First-principles data

W-Ru-Ir-Co compound WRuIrCo (Pmmm) | LAK | formation energy -0.03 eV/atom
AlP (R-3m) | r²SCAN (remark: doubtful: it includes the strain energy of another functional's geometry) | formation energy -0.43 eV/atom [measured: AlP (F-43m): formation enthalpy -39.3 kcal/mol (298 K)]
VWO5 (Pmn21), spins ferromagnetic | PBE | formation energy -2.18 eV/atom
Rh-Co-Ag compound RhCo4Ag (P-6) | r²SCAN (remark: doubtful: it includes the strain energy of another functional's geometry) | formation energy 0.20 eV/atom
VZr2TaSi4 (vanadium zirconium tantalum silicide) (Pmmm) | PET-OMAD-S (machine-learned potential) | formation energy -0.43 eV/atom
Ca2PbSnO6 (calcium lead tin oxide) (I4/m) | PBE | formation energy -1.82 eV/atom
CuSnO2 (copper tin oxide) (P4mm) | LDA (remark: doubtful: it includes the strain energy of another functional's geometry) | formation energy -1.02 eV/atom
LiAsWO6 (Imma) | r²SCAN | formation energy -1.85 eV/atom